Relaxed structures from a DFT study of these cases:
- an O vacancy with added 2 H near the interface of orthorhombic HfO2(100) on amorphous SiO2
- an O vacancy near the interface of orthorhombic HfO2(100) on amorphous SiO2

They can include metastable forms and reference structures, such as a clean host or a free molecule. Learned potentials proposed many of the starting structures, and made any amorphous part.

A periodic cell (H2Hf50O173Si37, charge +3, net moment 1 μB), relaxed in HSE06:
262
Lattice="11.2608 0 0 0.0512 11.2991 0 0 0 25.829" pbc="T T T"
O 11.123 10.214 0.009
O 6.678 1.062 0.111
O 2.822 6.001 0.077
O 9.24 1.873 0.246
O 4.893 7.659 0.209
O 0.298 6.74 0.254
O 7.201 8.839 0.254
O 4.843 4.127 0.367
O 2.409 10.906 0.357
Hf 2.376 1.81 0.894
Hf 9.047 4.076 0.879
Hf 1.055 4.937 0.872
Hf 3.506 9.275 1.031
Hf 11.206 8.545 1.122
Hf 4.573 5.856 1.197
Hf 6.766 10.677 1.218
Hf 5.857 2.768 1.284
Hf 8.155 7.357 1.345
Hf 10.395 0.585 1.384
O 8.719 10.689 1.732
O 4.194 1.596 1.762
O 10.834 3.687 1.804
O 6.502 6.175 1.832
O 1.808 8.408 1.842
O 0.903 1.077 2.424
O 7.636 3.309 2.363
O 1.984 3.369 2.401
O 5.288 10.048 2.382
O 8.813 5.574 2.542
O 9.845 7.891 2.5
O 3.172 5.554 2.572
O 10.965 10.17 2.643
O 6.438 1.005 2.69
O 4.099 7.889 2.655
O 0.677 6.115 2.896
O 5.264 3.981 2.986
O 7.447 8.608 2.977
O 2.983 10.681 3.002
O 9.74 1.612 3.076
Hf 4.561 0.499 3.547
Hf 0.228 2.819 3.544
Hf 2.344 7.274 3.53
Hf 6.995 5.08 3.562
Hf 9.192 9.651 3.641
Hf 3.392 4.038 3.915
Hf 10.218 6.274 3.946
Hf 5.595 8.556 3.925
Hf 1.229 10.826 3.932
Hf 7.897 1.796 3.951
O 3.465 1.953 4.442
O 10.28 4.222 4.481
O 5.794 6.489 4.451
O 1.232 8.745 4.468
O 8.053 11.054 4.508
O 0.489 1.279 5.005
O 7.263 3.552 5.002
O 2.731 5.79 5.03
O 9.508 8.072 5.003
O 5.022 10.32 5.001
O 1.647 3.528 5.166
O 8.403 5.814 5.188
O 10.645 10.337 5.236
O 6.143 1.294 5.284
O 3.964 8.041 5.316
O 9.106 2.02 5.724
O 4.649 4.241 5.659
O 0.149 6.518 5.67
O 6.91 8.81 5.67
O 2.434 11.043 5.707
Hf 2.282 1.784 6.202
Hf 9.053 4.065 6.197
Hf 4.57 6.263 6.171
Hf 11.286 8.599 6.182
Hf 6.817 10.85 6.223
Hf 1.333 5.103 6.531
Hf 8.063 7.422 6.532
Hf 10.3 0.628 6.558
Hf 5.845 2.869 6.576
Hf 3.629 9.653 6.584
O 10.868 3.983 7.116
O 6.362 6.277 7.125
O 1.869 8.522 7.06
O 4.093 1.809 7.165
O 8.621 10.806 7.163
O 0.805 1.165 7.594
O 3.113 5.663 7.596
O 9.826 7.957 7.595
O 5.371 10.244 7.626
O 7.598 3.466 7.668
O 8.719 5.692 7.815
O 10.973 10.201 7.848
O 6.478 1.204 7.931
O 1.961 3.411 7.864
O 4.183 8.051 8.031
O 0.714 6.245 8.28
O 9.728 1.786 8.382
O 5.264 4.015 8.361
O 7.476 8.587 8.359
O 3.029 10.843 8.351
Hf 2.372 7.402 8.689
Hf 0.148 2.913 8.837
Hf 6.938 5.224 8.841
Hf 4.687 0.671 8.869
Hf 9.16 9.735 8.862
Hf 10.12 6.42 9.107
Hf 1.184 10.903 9.128
Hf 3.451 4.032 9.193
Hf 7.891 1.963 9.267
Hf 5.68 8.751 9.315
O 1.322 8.812 9.644
O 5.727 6.636 9.726
O 10.317 4.394 9.793
O 3.5 2.002 9.92
O 8.271 11.284 9.928
O 0.555 1.344 10.166
O 2.805 5.897 10.173
O 9.593 8.13 10.185
O 5.182 10.528 10.217
O 7.329 3.766 10.363
O 8.379 6.013 10.432
O 1.671 3.622 10.528
O 10.711 10.367 10.465
O 6.207 1.528 10.593
O 4.655 4.297 10.98
O 0.115 6.544 10.994
O 4.124 8.301 11.018
O 7.025 8.979 11.013
O 9.166 2.299 11.095
O 2.221 10.988 11.054
Hf 4.554 6.364 11.331
Hf 0.16 8.574 11.295
Hf 2.171 1.688 11.488
Hf 9.096 4.332 11.452
Hf 9.966 0.57 11.625
Hf 1.433 5.248 11.643
Hf 6.725 10.999 11.644
Hf 8.186 7.612 11.889
Hf 6.013 3.075 12.016
Hf 3.252 9.763 12.289
O 6.278 6.36 12.351
O 1.738 8.482 12.361
O 11.003 4.174 12.492
O 8.47 11.128 12.527
O 2.925 6.09 12.816
O 9.855 8.597 12.753
O 3.416 0.92 12.926
O 8.889 5.858 12.994
O 6.056 1.287 13.067
O 7.678 3.765 13.147
O 5.17 10.354 13.076
O 2.014 3.514 13.239
O 4.639 3.439 13.446
O 10.846 10.869 13.403
O 7.299 8.156 13.67
Si 4.78 0.528 13.76
Si 0.438 3.689 13.873
Si 6.244 7.003 13.888
H 0.257 11.266 13.98
Si 10.21 9.456 14.091
Si 8.084 5.022 14.163
O 4.692 7.317 14.193
Si 3.351 3.652 14.334
O 2.711 9.887 14.255
Si 3.29 6.504 14.394
O 11.115 2.355 14.499
O 0.635 4.997 14.756
O 6.782 5.77 14.784
O 0.25 8.831 14.769
O 3.421 5.072 15.094
O 2.33 7.435 15.234
Si 1.814 8.974 15.219
O 9.047 9.605 15.169
O 4.713 0.733 15.367
O 2.921 2.534 15.409
O 9.031 4.83 15.455
H 0.441 5.084 15.713
O 0.321 0.249 15.926
Si 11.021 1.757 16.02
Si 4.092 1.897 16.347
O 9.469 1.687 16.396
O 9.43 7.316 16.408
O 5.109 3.152 16.532
Si 9.089 8.898 16.644
O 1.699 9.532 16.749
Si 9.439 5.747 16.767
O 0.575 2.738 17.009
O 10.898 5.128 17.169
Si 0.453 10.47 17.183
O 7.51 3.02 17.378
O 7.669 9.075 17.407
O 10.33 9.633 17.385
O 3.586 1.459 17.819
Si 8.754 2.117 17.785
Si 6.051 3.528 17.796
Si 11.155 3.768 18.073
O 8.603 5.481 18.085
O 6.092 5.095 18.213
O 0.565 0.142 18.465
O 8.322 0.791 18.56
O 9.825 3.022 18.607
Si 6.998 8.839 18.892
O 5.551 2.637 19.037
Si 7.344 5.755 19.045
O 5.387 8.905 19.133
Si 4.19 1.813 19.314
O 0.821 4.159 19.298
O 7.356 7.33 19.294
O 1.229 6.778 19.58
O 0.731 9.344 19.776
O 7.646 9.936 19.876
Si 0.295 10.871 19.958
Si 8.498 11.296 19.962
O 4.564 0.447 20.053
Si 1.196 5.339 20.323
O 10.006 10.924 20.294
O 3.288 2.657 20.37
Si 1.508 8.126 20.44
O 3.071 8.503 20.426
O 7.512 5.025 20.463
Si 4.659 8.656 20.581
O 2.671 5.104 20.9
O 1.012 0.399 21.083
O 7.964 0.988 21.11
O 5.111 4.326 21.18
O 5.252 7.347 21.321
Si 3.594 3.898 21.402
Si 4.643 0.1 21.64
O 0.183 5.422 21.587
O 5.014 9.832 21.636
Si 6.595 4.585 21.723
O 0.844 7.926 21.909
O 7.203 3.227 22.311
O 3.257 0.382 22.363
O 5.74 0.993 22.414
Si 7.217 1.627 22.354
Si 1.688 0.625 22.516
Si 0.366 6.59 22.708
O 6.491 5.719 22.875
Si 5.472 6.977 22.878
O 3.376 3.662 22.994
O 1.398 2.105 23.101
O 4.071 6.69 23.615
O 10.281 6.688 23.59
O 1.199 10.855 23.619
O 8.049 1.301 23.716
O 1.57 6.291 23.728
O 6.165 8.194 23.718
Si 2.51 2.823 24.072
Si 2.776 6.964 24.572
O 3.308 1.725 24.927
O 2.618 8.48 25.112
Si 7.878 1.877 25.188
Si 10.1 6.397 25.184
Si 5.836 8.675 25.198
Si 1.11 11.046 25.196
O 1.849 3.546 25.433
O 10.601 4.752 25.449
O 7.395 3.379 25.547
O 5.167 10.097 25.592
O 0.557 1.213 25.725
O 8.566 5.855 25.77
O 9.601 7.944 25.778

A periodic cell (Hf50O173Si37, charge +2), relaxed in r2SCAN:
260
Lattice="11.2608 0 0 0.0512 11.2991 0 0 0 25.829" pbc="T T T"
O 11.121 10.23 0.02
O 6.674 1.075 0.111
O 2.845 6.01 0.109
O 4.914 7.65 0.212
O 9.237 1.884 0.266
O 0.311 6.753 0.286
O 7.212 8.848 0.265
O 4.832 4.13 0.395
O 2.412 10.906 0.373
Hf 2.383 1.827 0.919
Hf 9.048 4.096 0.902
Hf 1.067 4.942 0.888
Hf 3.513 9.27 1.026
Hf 11.211 8.566 1.147
Hf 4.582 5.865 1.237
Hf 6.764 10.691 1.225
Hf 5.857 2.775 1.311
Hf 10.394 0.604 1.407
Hf 8.165 7.369 1.363
O 8.718 10.697 1.741
O 4.196 1.593 1.785
O 10.839 3.679 1.815
O 6.519 6.172 1.845
O 1.817 8.409 1.851
O 7.641 3.313 2.385
O 1.99 3.382 2.417
O 5.286 10.056 2.387
O 0.908 1.086 2.452
O 9.853 7.898 2.52
O 3.179 5.563 2.612
O 8.828 5.575 2.551
O 4.111 7.886 2.645
O 6.441 1.011 2.702
O 10.967 10.181 2.656
O 0.684 6.11 2.927
O 5.261 3.977 3.016
O 7.445 8.602 2.995
O 2.979 10.679 3.041
O 9.737 1.61 3.107
Hf 4.561 0.509 3.577
Hf 0.231 2.831 3.571
Hf 6.997 5.089 3.591
Hf 2.361 7.29 3.56
Hf 9.193 9.662 3.665
Hf 5.592 8.561 3.935
Hf 7.89 1.8 3.977
Hf 3.387 4.049 3.956
Hf 10.223 6.28 3.967
Hf 1.222 10.838 3.958
O 3.442 1.95 4.467
O 10.264 4.213 4.496
O 5.768 6.486 4.463
O 1.208 8.744 4.477
O 8.022 11.045 4.516
O 0.469 1.292 5.049
O 7.244 3.551 5.025
O 9.492 8.077 5.019
O 4.999 10.316 5.014
O 2.704 5.799 5.068
O 1.633 3.535 5.19
O 8.389 5.81 5.187
O 10.621 10.348 5.242
O 6.109 1.292 5.287
O 3.919 8.044 5.286
O 4.624 4.245 5.693
O 0.116 6.503 5.709
O 6.88 8.798 5.686
O 2.394 11.039 5.745
O 9.082 2.006 5.759
Hf 2.258 1.794 6.242
Hf 9.044 4.064 6.224
Hf 4.537 6.293 6.213
Hf 11.277 8.608 6.206
Hf 6.79 10.851 6.242
Hf 8.042 7.408 6.542
Hf 10.294 0.63 6.596
Hf 5.817 2.871 6.599
Hf 1.31 5.104 6.575
Hf 3.592 9.641 6.599
O 10.86 3.938 7.138
O 6.351 6.24 7.116
O 1.86 8.474 7.068
O 4.075 1.764 7.176
O 8.608 10.792 7.165
O 3.098 5.637 7.635
O 9.812 7.94 7.606
O 5.342 10.216 7.634
O 0.797 1.162 7.677
O 7.589 3.428 7.681
O 8.71 5.669 7.802
O 10.988 10.177 7.816
O 6.466 1.152 7.922
O 1.952 3.387 7.888
O 4.181 7.982 7.979
O 0.702 6.229 8.326
O 9.717 1.732 8.445
O 5.234 3.972 8.378
O 7.453 8.552 8.356
O 2.992 10.801 8.374
Hf 2.362 7.401 8.759
Hf 9.165 9.687 8.835
Hf 4.674 0.642 8.877
Hf 0.142 2.906 8.909
Hf 6.932 5.194 8.855
Hf 10.088 6.4 9.14
Hf 3.403 4.083 9.225
Hf 1.152 10.904 9.181
Hf 7.851 1.932 9.28
Hf 5.653 8.687 9.312
O 1.273 8.811 9.65
O 10.218 4.347 9.745
O 5.717 6.588 9.71
O 3.458 1.97 9.94
O 8.217 11.208 9.96
O 2.783 5.904 10.207
O 9.536 8.107 10.193
O 5.084 10.458 10.209
O 0.489 1.367 10.349
O 7.266 3.722 10.356
O 8.326 5.981 10.43
O 10.64 10.328 10.361
O 1.656 3.671 10.543
O 6.112 1.473 10.563
O 4.066 8.237 10.922
O 4.631 4.245 10.989
O 0.035 6.531 11.008
O 6.927 8.889 11.039
O 8.997 2.194 11.126
O 2.175 10.986 11.065
Hf 4.545 6.307 11.336
Hf 0.088 8.58 11.334
Hf 9.05 4.254 11.44
Hf 2.215 1.744 11.459
Hf 9.708 0.388 11.578
Hf 6.588 10.925 11.633
Hf 1.364 5.324 11.797
Hf 5.987 3.024 12.049
Hf 8.151 7.578 11.955
Hf 3.209 9.701 12.224
O 10.916 3.764 12.265
O 1.729 8.379 12.302
O 6.215 6.3 12.432
O 8.288 10.96 12.569
O 3.056 6.096 12.821
O 9.807 8.57 12.765
O 3.414 0.907 12.901
O 8.892 5.78 12.951
O 6.012 1.227 13.066
O 5.123 10.285 13.057
O 10.842 10.901 13.1
O 2.004 3.31 13.178
O 7.674 3.693 13.165
O 4.629 3.417 13.477
Si 0.397 3.78 13.709
Si 4.735 0.458 13.766
O 0.709 5.338 13.812
O 7.28 8.061 13.752
Si 6.228 6.895 13.996
Si 10.262 9.642 13.975
Si 8.142 4.949 14.167
O 2.777 9.82 14.188
Si 3.284 3.546 14.315
Si 3.249 6.432 14.448
O 4.715 7.169 14.455
O 11.152 2.59 14.603
O 0.267 8.943 14.671
O 6.849 5.658 14.84
O 3.219 4.958 15.094
O 9.11 9.741 15.099
O 2.274 7.418 15.207
Si 1.811 8.975 15.16
O 4.707 0.655 15.376
O 2.9 2.422 15.404
O 9.193 4.825 15.382
O 0.384 0.334 15.918
Si 11.097 1.837 16.044
Si 4.089 1.839 16.346
O 9.509 7.378 16.291
O 9.534 1.743 16.412
O 5.099 3.11 16.499
Si 9.152 8.962 16.538
Si 9.554 5.807 16.678
O 1.73 9.556 16.686
O 0.64 2.764 17.096
Si 0.503 10.522 17.124
O 10.966 5.208 17.192
O 7.524 3.07 17.318
O 7.721 9.097 17.325
O 10.368 9.696 17.341
Si 6.053 3.539 17.741
O 3.609 1.43 17.839
Si 8.79 2.205 17.769
O 8.58 5.559 17.918
Si 11.199 3.856 18.074
O 6.072 5.114 18.14
O 0.684 0.118 18.456
O 8.312 0.896 18.562
O 9.833 3.134 18.602
Si 7.061 8.877 18.817
Si 7.355 5.785 18.924
O 5.572 2.665 19.011
O 5.452 8.998 19.118
O 7.346 7.353 19.23
Si 4.221 1.83 19.317
O 0.861 4.216 19.325
O 1.347 6.837 19.629
O 7.772 9.94 19.8
Si 8.483 0.052 19.925
O 0.675 9.344 19.872
Si 0.348 10.908 19.947
O 4.612 0.481 20.083
O 7.537 5.044 20.348
Si 1.247 5.386 20.345
O 10.065 11.096 20.266
O 3.318 2.671 20.384
O 3.121 8.678 20.433
Si 1.58 8.192 20.492
Si 4.728 8.75 20.569
O 2.699 5.119 20.974
O 1.096 0.417 21.075
O 7.92 0.942 21.124
O 5.15 4.343 21.154
O 5.244 7.398 21.301
Si 3.64 3.907 21.42
Si 6.652 4.623 21.637
O 0.201 5.483 21.588
O 5.153 9.892 21.648
Si 4.699 0.145 21.672
O 0.991 7.945 21.992
O 7.291 3.279 22.24
Si 7.237 1.68 22.347
O 3.303 0.341 22.411
Si 1.736 0.63 22.524
O 5.731 1.112 22.457
Si 0.424 6.61 22.739
O 6.55 5.762 22.792
Si 5.495 6.993 22.846
O 3.466 3.656 23.023
O 1.463 2.12 23.106
O 4.105 6.667 23.607
O 10.331 6.73 23.613
O 1.202 10.881 23.63
O 8.065 1.361 23.717
O 6.181 8.198 23.718
O 1.599 6.229 23.773
Si 2.568 2.835 24.091
Si 2.814 6.943 24.578
O 3.344 1.73 24.964
O 2.646 8.47 25.101
Si 7.877 1.901 25.2
Si 10.119 6.416 25.2
Si 5.85 8.674 25.2
Si 1.111 11.064 25.21
O 1.878 3.562 25.443
O 10.613 4.761 25.463
O 7.391 3.404 25.57
O 5.172 10.098 25.588
O 0.565 1.234 25.746
O 8.575 5.872 25.773
O 9.613 7.964 25.795

A periodic cell (Hf50O173Si37), relaxed in r2SCAN:
260
Lattice="11.2608 0 0 0.0512 11.2991 0 0 0 25.829" pbc="T T T"
O 11.134 10.238 0.024
O 6.682 1.099 0.116
O 2.863 6.026 0.123
O 4.923 7.662 0.239
O 9.251 1.915 0.282
O 0.334 6.784 0.297
O 7.224 8.869 0.28
O 4.849 4.162 0.38
O 2.42 10.924 0.378
Hf 2.379 1.848 0.943
Hf 9.055 4.13 0.931
Hf 1.085 4.976 0.934
Hf 3.529 9.308 1.078
Hf 11.223 8.59 1.178
Hf 6.777 10.717 1.242
Hf 5.857 2.808 1.32
Hf 4.594 5.875 1.276
Hf 10.402 0.625 1.423
Hf 8.175 7.395 1.393
O 8.727 10.722 1.74
O 4.202 1.621 1.777
O 10.847 3.708 1.821
O 6.533 6.2 1.853
O 1.833 8.432 1.859
O 0.919 1.107 2.443
O 7.639 3.341 2.389
O 1.989 3.405 2.416
O 5.296 10.069 2.392
O 9.862 7.924 2.544
O 3.15 5.582 2.609
O 8.834 5.604 2.562
O 6.439 1.038 2.696
O 4.117 7.903 2.672
O 10.973 10.207 2.661
O 0.68 6.141 2.931
O 5.253 4.04 2.991
O 7.455 8.625 3.006
O 2.994 10.696 3.016
O 9.739 1.639 3.098
Hf 4.575 0.533 3.595
Hf 0.231 2.861 3.593
Hf 7.005 5.125 3.622
Hf 2.369 7.315 3.596
Hf 9.204 9.686 3.698
Hf 7.89 1.829 3.992
Hf 3.387 4.082 3.979
Hf 10.228 6.31 4.004
Hf 5.607 8.577 3.972
Hf 1.239 10.858 3.969
O 3.445 1.984 4.433
O 10.263 4.244 4.491
O 5.774 6.511 4.468
O 1.22 8.772 4.484
O 8.02 11.074 4.504
O 0.477 1.31 5.015
O 7.234 3.581 5.022
O 9.493 8.108 5.044
O 5.005 10.341 5.019
O 2.706 5.826 5.071
O 1.637 3.565 5.189
O 8.397 5.838 5.202
O 10.64 10.368 5.229
O 6.109 1.322 5.269
O 3.929 8.062 5.307
O 9.087 2.041 5.732
O 4.617 4.273 5.692
O 0.133 6.543 5.713
O 6.884 8.821 5.698
O 2.419 11.061 5.725
Hf 2.267 1.822 6.247
Hf 11.285 8.643 6.246
Hf 9.036 4.094 6.254
Hf 4.526 6.317 6.269
Hf 6.782 10.891 6.271
Hf 10.296 0.657 6.588
Hf 5.805 2.89 6.627
Hf 1.32 5.142 6.609
Hf 8.044 7.441 6.594
Hf 3.606 9.663 6.632
O 4.073 1.775 7.142
O 10.859 3.974 7.115
O 6.356 6.247 7.122
O 1.873 8.508 7.089
O 8.616 10.803 7.122
O 0.81 1.184 7.605
O 3.083 5.688 7.637
O 9.826 7.971 7.63
O 5.365 10.225 7.65
O 7.587 3.449 7.678
O 8.719 5.699 7.825
O 10.984 10.217 7.797
O 6.434 1.201 7.898
O 1.936 3.43 7.886
O 4.194 8.002 7.999
O 0.705 6.267 8.332
O 9.711 1.751 8.374
O 5.216 3.996 8.387
O 7.461 8.542 8.372
O 3.016 10.796 8.369
Hf 2.37 7.43 8.819
Hf 4.663 0.674 8.945
Hf 0.145 2.934 8.899
Hf 6.936 5.195 8.872
Hf 9.144 9.752 8.871
Hf 10.109 6.469 9.185
Hf 1.171 10.923 9.154
Hf 7.873 1.886 9.293
Hf 3.386 3.974 9.311
Hf 5.659 8.74 9.354
O 1.193 8.823 9.635
O 10.246 4.395 9.734
O 5.751 6.609 9.734
O 3.389 1.967 9.847
O 7.978 11.148 9.78
O 0.513 1.368 10.174
O 2.771 5.893 10.225
O 9.526 8.187 10.239
O 5.092 10.491 10.259
O 10.607 10.463 10.332
O 7.276 3.714 10.363
O 8.34 5.987 10.43
O 6.123 1.496 10.588
O 1.625 3.688 10.622
O 4.033 8.236 10.854
O 9.116 2.186 11.011
O 4.647 4.245 11.016
O 11.277 6.594 11.013
O 6.942 8.895 11.095
O 2.113 10.929 11.08
Hf 4.528 6.304 11.316
Hf 9.065 4.222 11.407
Hf 0.061 8.743 11.394
Hf 10.264 0.634 11.718
Hf 2.026 1.698 11.693
Hf 6.789 10.948 11.651
Hf 1.328 5.403 11.814
Hf 8.133 7.512 11.951
Hf 5.975 2.991 12.06
O 1.75 8.321 12.244
Hf 3.213 9.697 12.23
O 10.896 3.858 12.304
O 6.179 6.288 12.448
O 8.534 11.205 12.437
O 8.835 5.702 12.946
O 3.097 6.09 12.865
O 9.815 8.233 12.858
O 10.99 10.352 12.941
O 3.378 0.769 12.977
O 6.023 1.185 13.078
O 5.171 10.22 13.064
O 7.679 3.595 13.179
O 2 3.269 13.28
O 4.623 3.342 13.513
Si 0.41 3.779 13.726
Si 4.763 0.377 13.759
O 7.298 7.994 13.795
O 0.757 5.337 13.85
Si 6.23 6.844 14.019
Si 10.289 9.326 13.994
Si 8.119 4.869 14.159
O 2.755 9.699 14.207
Si 3.294 3.497 14.363
Si 3.288 6.382 14.493
O 4.744 7.131 14.542
O 11.084 2.711 14.726
O 6.819 5.565 14.833
O 0.262 8.721 14.823
O 3.264 4.907 15.142
O 9.137 9.645 15.081
Si 1.829 8.87 15.216
O 2.334 7.335 15.332
O 4.743 0.593 15.387
O 9.163 4.808 15.398
O 2.921 2.374 15.467
O 0.405 0.335 15.9
Si 11.113 1.836 16.081
Si 4.131 1.768 16.352
O 9.497 7.345 16.37
O 9.561 1.671 16.496
O 5.141 3.043 16.514
Si 9.161 8.938 16.555
Si 9.543 5.76 16.69
O 1.742 9.545 16.714
Si 0.512 10.519 17.106
O 0.658 2.713 17.18
O 10.954 5.155 17.205
O 7.555 3.046 17.349
O 7.729 9.114 17.342
O 10.366 9.707 17.343
Si 6.075 3.505 17.748
Si 8.803 2.17 17.823
O 3.666 1.373 17.863
O 8.592 5.508 17.954
Si 11.199 3.825 18.113
O 6.076 5.083 18.143
O 0.685 0.117 18.446
O 8.281 0.883 18.627
O 9.841 3.099 18.664
Si 7.072 8.868 18.828
Si 7.353 5.76 18.926
O 5.6 2.654 19.039
O 7.332 7.332 19.204
O 5.469 9.013 19.156
Si 4.253 1.811 19.333
O 0.846 4.22 19.366
O 1.358 6.842 19.653
O 7.81 9.892 19.836
O 0.713 9.355 19.873
Si 0.369 10.916 19.941
Si 8.494 0.018 19.968
O 4.655 0.479 20.126
O 10.086 11.089 20.279
O 3.336 2.661 20.387
O 7.533 5.05 20.366
Si 1.25 5.393 20.372
Si 1.597 8.198 20.511
O 3.145 8.664 20.466
Si 4.75 8.751 20.607
O 2.708 5.111 20.977
O 1.11 0.431 21.073
O 7.927 0.872 21.19
O 5.152 4.339 21.17
O 5.284 7.403 21.329
Si 3.643 3.897 21.43
O 0.215 5.502 21.62
Si 4.71 0.148 21.715
Si 6.654 4.614 21.652
O 5.157 9.891 21.695
O 0.986 7.969 22.003
O 7.301 3.259 22.223
O 3.302 0.356 22.421
Si 7.25 1.665 22.382
Si 1.735 0.649 22.534
O 5.74 1.109 22.508
O 6.559 5.746 22.815
Si 0.438 6.636 22.769
Si 5.516 6.99 22.881
O 3.464 3.656 23.03
O 1.458 2.142 23.102
O 4.12 6.673 23.622
O 10.344 6.759 23.635
O 1.201 10.9 23.635
O 8.091 1.381 23.744
O 1.625 6.263 23.782
O 6.204 8.191 23.75
Si 2.557 2.85 24.11
Si 2.836 6.97 24.608
O 3.33 1.736 24.965
O 2.674 8.498 25.109
Si 7.892 1.929 25.227
Si 10.134 6.442 25.229
Si 5.858 8.684 25.232
Si 1.12 11.078 25.222
O 1.879 3.586 25.455
O 10.627 4.795 25.484
O 7.404 3.433 25.573
O 5.183 10.114 25.595
O 0.567 1.25 25.741
O 8.584 5.899 25.785
O 9.627 7.987 25.82
